Simulation summary

| crystal | case | theory | remark | result |
|---|---|---|---|---|
| uncovered (0001) face of cobalt | C atom (in C2H5; bonded to 2 H and C, and to 3 Co of the surface) of reacted EtI (split into C2H5 (on Co) and I (on Co)), adsorbed at a surface density of 1.19 × 10¹⁴ per cm² | PBEsol ΔSCF on r2SCAN+rVV10 geometries | not checked against measurements; other products may be lower | core-level C 1s binding-energy shift (relative to C bonded to 2 H, C and I in gaseous EtI, after adding the adsorbate-free surface's work function) -2.25 eV |
| (0001) face of low quartz (α-SiO2), terminated by geminal silanols at 9.7 per nm² | C atom (in C12H33N4Zr; bonded to 2 H, N and C; C-N 1.48 Å, C-C 1.51 Å) of reacted Zr(NEtMe)4 (turned into C12H33N4Zr (with H from the slab, on O)), adsorbed at a surface density of 0.70 × 10¹⁴ per cm² | PBEsol ΔSCF on r2SCAN+rVV10 geometries | not checked against measurements; other products may be lower | core-level C 1s binding-energy shift (relative to C bonded to 2 H, N and C in gaseous Zr(NEtMe)4) 0.70 eV |
| Ru(0001), with a quarter layer of O in hcp hollows (2×2) | C atom (in C3H7ClSi; bonded to 3 H and C) of reacted Si(nPr)Cl3 (split into C3H7ClSi (on O and Ru) and 2 × Cl (on Ru)), coverage 0.99 per nm² | PBEsol ΔSCF on r2SCAN+rVV10 geometries | not checked against measurements; other products may be lower; the hole is probably overscreened in this small cell; a charge-transfer final state, so the main line may lie higher | core-level C 1s binding-energy shift (relative to C bonded to 3 H and C in gaseous Si(nPr)Cl3, after adding the adsorbate-free surface's work function) -0.77 eV |
| clean TiN(100) | C atom (bonded to 3 H and Al, and to Ti of the surface; one of 2 alike) of intact adsorbed AlMe3, adsorbed at a surface density of 0.86 × 10¹⁴ per cm² | r2SCAN ΔSCF on r2SCAN+rVV10 geometries | not checked against measurements; the hole is probably overscreened in this small cell | ΔEB(C 1s) relative to C bound to 3 H and Al in gaseous Me3Al, after adding the work function Φ of the adsorbate-free surface -2.30 eV; final-state (screening) part of the C 1s shift (relative to C bonded to 3 H and Al in gaseous AlMe3, after adding the adsorbate-free surface's work function) -2.16 eV |
| Mo(110) with one threefold-site O atom per two top-layer Mo atoms (2×1 periodicity) | C atom (bonded to H and 2 C; one of 5 alike) of intact adsorbed aniline, adsorbed at a surface density of 0.89 × 10¹⁴ per cm² | PBEsol ΔSCF on r2SCAN+rVV10 geometries | not checked against measurements | C 1s binding energy shift vs. gaseous aniline (reference C bonded to H and 2 C, bond lengths to non-H atoms 1.39 and 1.39 Å) after adding the work function of the surface without the adsorbate -0.56 eV |
| uncovered (111) face of copper | C atom (in C8H8O2Ru; bonded to 2 H and 2 C; one of 2 alike) of reacted tricarbonyl(1,3-cyclohexadiene)ruthenium (split into C8H8O2Ru (on Cu) and CO (on Cu)), adsorbed at a surface density of 1.14 × 10¹⁴ per cm² | r2SCAN ΔSCF on r2SCAN+rVV10 geometries | not checked against measurements; other products may be lower; the hole is probably overscreened in this small cell; a charge-transfer final state, so the main line may lie higher | core-level C 1s binding-energy shift (relative to C bonded to 2 H and 2 C in gaseous Ru(chd)(CO)3, after adding the adsorbate-free surface's work function) -0.87 eV; final-state (screening) part of the C 1s shift (relative to C bonded to 2 H and 2 C in gaseous Ru(chd)(CO)3, after adding the adsorbate-free surface's work function) -1.49 eV |
| OH-terminated amorphous Al2O3 (7.2 OH nm⁻²) | C atom (in CH3; bonded to 3 H, and to Al of the surface) of reacted InMe3 (split into C2H6In (on O) and CH3 (on Al)), adsorbed at a surface density of 0.90 × 10¹⁴ per cm² | PBEsol ΔSCF on r2SCAN+rVV10 geometries | not checked against measurements; one small patch, and a learned potential made the glass; the surface is metastable, as it has a lower form; other products may be lower | chemical shift ΔEb of the C 1s core level relative to C with 3 H and one In as bonded neighbours in an isolated In(CH3)3 molecule -1.54 eV |
| monoclinic HfO2(-111) hydroxylated to 2.3 bridged and 2.3 terminal OH groups/nm² | C atom (in C13H17HfO; bonded to 3 H and C; one of 2 alike) of the adsorbed product of the step O-H* + Hf(MeCp)2Me(OMe) → O-Hf(MeCp)2(OMe)* + CH4, adsorbed at a surface density of 0.76 × 10¹⁴ per cm² | r2SCAN ΔSCF on r2SCAN+rVV10 geometries | not checked against measurements; the product may have lower forms | core-level C 1s binding-energy shift (relative to C bonded to 3 H and C in gaseous Hf(MeCp)2Me(OMe)) -0.19 eV; initial-state part of the C 1s shift (relative to C bonded to 3 H and C in gaseous Hf(MeCp)2Me(OMe)) 0.69 eV; final-state (screening) part of the C 1s shift (relative to C bonded to 3 H and C in gaseous Hf(MeCp)2Me(OMe)) -0.88 eV |
| β-Si3N4(0001) with 6.0 NH2 and 6.0 NH per nm² | C atom (in C9H24HfN3; bonded to 3 H and N; C-N 1.45 Å) of the adsorbed product of the step N-H* + Hf(NEtMe)4 → N-Hf(NEtMe)3* + HNEtMe, coverage 0.67 per nm² | PBEsol ΔSCF on r2SCAN+rVV10 geometries | not checked against measurements; the product may have lower forms | change in C 1s binding energy from its value for C bonded to 3 H and one N in tetrakis(ethylmethylamido)hafnium(IV) vapour -1.24 eV |
| Si(100)-(2×1) with the dangling bond of every dimer atom saturated by one Cl | C atom (bonded to H, C and N; one of 2 alike) of intact adsorbed 1,3-dimethylimidazol-2-ylidene, adsorbed at a surface density of 0.85 × 10¹⁴ per cm² | PBEsol ΔSCF on r2SCAN+rVV10 geometries | not checked against measurements; a bond of the surface opens; less sure, as electrons probably drifted into a level that the hole pulls down | core-level C 1s binding-energy shift (relative to C bonded to H, C and N in gaseous IMe) 0.80 eV |
| Ir(111), with a quarter layer of O in fcc hollows (2×2) | C atom (bonded to 3 H and N; C-N 1.38 Å) of intact adsorbed SiMe3(NMe2), coverage 0.98 per nm² | RPBE ΔSCF on r2SCAN+rVV10 geometries | not checked against measurements; at best metastable, as a reacted form is lower | shift in carbon 1s binding energy, after adding the work function of the surface without adsorbate, from that of C bonded to 3 H and one N in N,N-dimethyltrimethylsilylamine vapour -0.91 eV |
| uncovered (111) face of rhodium | C atom (bonded to H, 2 C and Ru; C-C 1.45 to 1.46 Å, C-Ru 2.09 Å) of intact adsorbed Ru(EtCp)2, adsorbed at a surface density of 1.01 × 10¹⁴ per cm² | RPBE ΔSCF on r2SCAN+rVV10 geometries | not checked against measurements; partly dissociated, with a bond stretched by over 18% | ΔEB(C 1s) after adding the work function Φ of the adsorbate-free surface, relative to C bound to H, 2 C and Ru in gaseous (EtCp)2Ru (1.43, 1.43 and 2.18 Å from its non-H neighbors) -0.62 eV |
| clean GaAs(110) | C atom (in CH3; bonded to 3 H, and to Ga of the surface) of reacted GaMe3 (split into C2H6Ga (on As) and CH3 (on Ga)), adsorbed at a surface density of 0.74 × 10¹⁴ per cm² | r2SCAN ΔSCF on r2SCAN+rVV10 geometries | not checked against measurements; other products may be lower | ΔBE(C 1s) vs. C bonded to 3 H and Ga in GaMe3(g) -1.55 eV; initial-state part of the C 1s shift (relative to C bonded to 3 H and Ga in gaseous GaMe3) 0.45 eV; final-state (screening) part of the C 1s shift (relative to C bonded to 3 H and Ga in gaseous GaMe3) -2.00 eV |
| uncovered (110) face of tungsten | C atom (in C2H5; bonded to 2 H and C, and to 3 W of the surface) of reacted EtI (split into C2H5 (on W) and I (on W)), adsorbed at a surface density of 0.88 × 10¹⁴ per cm² | RPBE ΔSCF on r2SCAN+rVV10 geometries | not checked against measurements; other products may be lower | core-level C 1s binding-energy shift (relative to C bonded to 2 H, C and I in gaseous EtI, after adding the adsorbate-free surface's work function) -1.84 eV |
| SiO2 on the {0001} faces of 4H-SiC | C atom (bonded to 1 C at 1.47 Å and 3 Si at 1.83 to 1.92 Å; bonded to the added C; 3.4 Å into the 4H-SiC from the interface at the C face (000-1) of 4H-SiC) at interstitial C (charge -1; spin moment 1 μB; 2.2 Å into the 4H-SiC from the interface at the C face (000-1) of 4H-SiC) in a stack | HSE06 ΔSCF | atoms' shifts narrowly missed their lab check; one small model of the interface; the mean of any spin-split line | C 1s core-level shift relative to the mean binding energy inside defect-free 4H-SiC -0.43 eV |
| bare, unpassivated (001) surface of the C54 polymorph of TiSi2 | C atom (bonded to 3 H and C; 3.4 Å above the adsorbate-free surface's top heavy atom) of intact adsorbed AlEt3, adsorbed at a surface density of 0.64 × 10¹⁴ per cm² | PBEsol ΔSCF on r2SCAN+rVV10 geometries | not checked against measurements; the thin slab distorts; the surface is metastable, as it has a lower form | core-level C 1s binding-energy shift (relative to C bonded to 3 H and C in gaseous AlEt3, after adding the adsorbate-free surface's work function) -1.50 eV |